formula  symmetry  system  method  remark  net f spin on the atom (in its PAW sphere) [electrons]
monoclinic ZrO2  P21/c  Si on Zr's site next to Sr on Zr's site, charge -1, spin 1/2, about C1 symmetry, nucleus: Sr with 8 O at 2.27 to 3.05 Å, part of the defect, 4.59 Å from the atom with the most spin  HSE  this charge is never the stable one  0.001